DFT results

[r²SCAN] Sc4Au3In in R-3m, neutral Au vacancy (14-fold site), 32 atoms per supercell: density of states within about 0.4 eV of the Fermi level = 0.743 states/eV per atom
[GGA-PBEsol] In2TaNbO8 in C2: energy of mixing from InTaO4 and InNbO4 in the C2 structure = 0.378 meV/atom
[GGA-PBEsol] Ti3Ni13 in P-6m2, vanadium incorporated on the Ti sublattice (site 1 of 2), 11.1% V doping: lattice constant a = 4.997 Å, lattice constant c = 8.147 Å, mean distance from the doped site to its 12 nearest neighbours = 2.480 Å, change in volume per atom = -0.456 %
[HSE12] SrMo8C9 in Cc, middle one of the dopant pairs (remark: doubtful: it includes the strain energy of another functional's geometry): interaction energy of the pair (negative for attraction) = -0.763 eV
[GGA-PBEsol] La2Ni2In in P4/mbm, (100)-oriented surface, t_film = 3.8 Å: work function = 2.5 eV
[HSE] Rb2AgCoCl6 in P-3m1, (10-10)-oriented surface, t_film = 5.9 Å: electron affinity = 3.3 eV
[PET-OMat-S (machine-learned potential)] Fe2Pd3Ni in C2/m: shear modulus (Hill average) = 94.79 GPa, Young's modulus (Hill average) = 208.8 GPa, Poisson's ratio (Hill average) = 0.102, longitudinal speed of sound in a polycrystal = 4.516 km/s, transverse speed of sound in a polycrystal = 3.008 km/s, elastic Debye temperature = 417.1 K
[r²SCAN] Zr3O in P6_322: density of states within about 0.4 eV of the Fermi level = 0.630 states/eV per atom
[GGA-PBEsol] RuNi4Al5 in P4/mmm: density of states within about 0.2 eV of the Fermi level = 0.464 states/eV per atom
[DFT-LDA] wolframite-type MgWO4 in P2/c, As incorporated on the W sublattice, substitution level 1/8: net spin moment of the cell = 1 μB, largest spin moment on one atom = 0.363 μB
[GGA-PBEsol] CuAu5Ag2In6Sn2 in Fmm2 (remark: doubtful): density of states within about 0.4 eV of the Fermi level = 0.311 states/eV per atom
[r²SCAN] Mg3In2Sn3 in P-1, Bi incorporated on the Sn sublattice (next to 4 In, 6 Mg and 2 Sn), substitution level 1/12 (remark: doubtful: it relaxed to a cell whose proportions differ from the given one's by over 8%): density of states within about 0.4 eV of the Fermi level = 0.375 states/eV per atom